Simulation summary

DFT-r2SCAN run on GdYCu2O2Te2 (P4mm) finished: abs(m_spin) on Gd (SOC) = 6.83 μ_B
DFT-r2SCAN run on MnPdPt₄As (P4/mmm) finished: abs(m_spin) on Mn (SOC) = 4.19 μ_B, net spin magnetic moment including spin–orbit interaction = 4.63 μB per formula unit
r²SCAN+U run on KWF₆ (Immm) finished: abs(m_spin) on W (SOC) = 0.43 μ_B, net spin magnetic moment including spin–orbit interaction = 0.96 μB per formula unit
r²SCAN+rVV10 run on K₃Ac₃PaS₈ (R3̄m) finished: abs(m_spin) on Pa (SOC) = 0.84 μ_B, net spin magnetic moment including spin–orbit interaction = 0.93 μB per formula unit
DFT-r2SCAN run on Sr₂AmNbO₆ (P2₁/c) finished: abs(m_spin) on Am (SOC) = 5.14 μ_B, net spin magnetic moment including spin–orbit interaction = 5.83 μB per formula unit
DFT-r2SCAN run on GdY₂PdPt₂In₃ (Amm2) finished: abs(m_spin) on Gd (SOC) = 7.07 μ_B
r²SCAN+rVV10 run on MnScInTe₃ (Cmcm) finished: abs(m_spin) on Mn (SOC) = 4.14 μ_B
DFT-r2SCAN run on Co₂AuZn₃ (Cmmm) finished: abs(m_spin) on Co (SOC) = 1.65 μ_B, net spin magnetic moment including spin–orbit interaction = 3.05 μB per formula unit